Y5Co2Au [No. 140]
functional: r2SCAN
formation energy from the elements: -0.29 eV/atom

Ni2Al2Si [Pmmn]
functional: r2SCAN
formation energy from the elements: -0.54 eV/atom

Pb4HgBr8 [No. 12]
functional: r²SCAN+rVV10
formation energy from the elements: -0.90 eV/atom

Ni2VGe [No. 123]
functional: r2SCAN
formation energy from the elements: -0.23 eV/atom

Sc4Ni2RuGa [R-3m]
functional: r2SCAN
formation energy from the elements: -0.56 eV/atom

Tl3TbEr2Te6 [C2/m]
functional: r²SCAN+rVV10
formation energy from the elements: -1.23 eV/atom

K3Ir2H9 [No. 194]
functional: r2SCAN
formation energy from the elements: -0.40 eV/atom

PdAu6 [No. 166]
functional: r2SCAN
formation energy from the elements: -0.03 eV/atom

Ba2SrAg3 [No. 123]
functional: r2SCAN
formation energy from the elements: -0.23 eV/atom

CrAlB [No. 63]
functional: r2SCAN
formation energy from the elements: -0.33 eV/atom

BaCa2Ag4 [No. 71]
functional: r2SCAN
formation energy from the elements: -0.28 eV/atom

Cs3TlNi2F9 [No. 164]
functional: r²SCAN+U
formation energy from the elements: -2.51 eV/atom

fluorite-type HoH2
functional: r2SCAN
formation energy from the elements: -0.81 eV/atom
experiment: formation enthalpy -51.7 kcal/mol (298 K)

CaRh4Si2 [P42/mnm]
functional: r2SCAN
formation energy from the elements: -0.78 eV/atom

MnFeRuSi [No. 216]
functional: r2SCAN
formation energy from the elements: -0.35 eV/atom

La2NbIr3Ge4 [P-4m2]
functional: r2SCAN
formation energy from the elements: -0.77 eV/atom

SrCoGe2O6 [C2/c]
functional: r²SCAN+U
formation energy from the elements: -2.15 eV/atom

CuNb2Te4 [No. 12]
functional: r2SCAN
formation energy from the elements: -0.40 eV/atom

Ba2Mg3AlSn4 [No. 115]
functional: r2SCAN
formation energy from the elements: -0.50 eV/atom

C30H22N2S6 [P-1]
functional: r²SCAN+rVV10
formation energy from the elements: 0.01 eV/atom

Li6CoOF6 [No. 12]
functional: r²SCAN+U
formation energy from the elements: -2.88 eV/atom

Y5As4Se [No. 71]
functional: r2SCAN
formation energy from the elements: -1.91 eV/atom

VSe2 [No. 64]
functional: r²SCAN+rVV10
formation energy from the elements: -0.85 eV/atom

CoPdSn4 [P4/mmm]
functional: r2SCAN
formation energy from the elements: -0.14 eV/atom